First-principles data

## Sr₄SnS₅ [I4/m, No. 87]
PET-MAD-S 1.6 (machine-learned potential) results
heat of formation: -2.1 eV/atom

## Mg₂ZnGe₂O₇ [P-42₁m, No. 113]
MACE-MPA-0 (machine-learned potential) results
heat of formation: -2.0 eV/atom